First-principles data

With DFT-HSE06, we obtain for Cd(Li) (site 1 of 2) in orthorhombic TaLi₂O₃ (Fddd, No. 70) (with 6.25% cadmium) a calculated width of the largest electronic gap close to EF of 1.337 eV. With DFT-HSE06, we obtain for Pb substituting for In (site 7 of 7) in In7AlSb8 (P1) (1 in 14) a calculated ε(lowest unoccupied) − ε(highest occupied) of 0.000 eV. Calculations on As(N) in orthorhombic Hf₃MgN (Cmcm, No. 63) (with 25% arsenic) with SOGGA11 yield a DOS within ~0.4 eV of EF of 0.561 states/eV per atom. Calculations on rhombohedral La₂SeF₂Cl₂ (R3̄m, No. 166) with HSE06+D3 yield a lattice parameter a of 4.183 Å, a cell parameter along the c axis of 31.70 Å, a D_calc of 4.829 g/cm3, an average nearest-neighbor distance ⟨dNN⟩ of 2.681 Å and a mean spacing of neighbouring layers of 10.57 Å. With LDA+U, we obtain for Pt substituting for Na (site 1 of 2) in Na2Li2NpO5 (Cm) (1 in 8) (remark: doubtful: the cells may be in different spin or electronic states, so their differences needn't come from the stated change) a largest local magnetic moment (spin contribution) of 1.397 μ_B. With PBEsol+DMFT, we obtain for a 2D sheet of monoclinic FeNbSe₂ (P2₁/c, No. 14) (1L nanosheet) a calculated bandgap energy of 0.00 eV. With PBE0, we obtain for a neutral O vacancy (site 1 of 3) in AgInSe2O8 (C2/m) (36-atom cell) a calculated width of the largest electronic gap close to EF of 3.898 eV and a calculated ε(lowest unoccupied) − ε(highest occupied) of 3.898 eV. Calculations on a 2D sheet of hexagonal molybdenum ditelluride (MoTe₂) (P6̄m2, No. 187) (1L nanosheet) with revTPSS yield a hole effective mass mh* harmonically averaged over directions of 0.651 m₀.